Computed values

When an In atom (bonded to 6 O; 3.39 Å from the defect) at an O vacancy holding two H (charge +2; as one H on metal and a hydroxyl; the missing O was bonded to 1 In, 1 Ga and 2 Zn; nearest metals Ga at 1.9 Å, Zn at 2.1 Å, Zn at 2.5 Å, In at 2.6 Å and Ga at 3.5 Å) in a-InGaZnO4 (cooling rate 3 K/ps) is calculated with LAK on r²SCAN geometries (remark: such values missed their lab check, which had only other elements; a learned potential made the glass; includes a lasting rearrangement of the glass), the quadrupole coupling C_Q of ¹¹⁵In is 243 MHz.